Compound & Symmetry & Theory & Computed band-gap energy [eV] \\
\hline
LaScGe$_{2}$O$_{7}$ & C2 & HSE06 hybrid DFT & 5.77 \\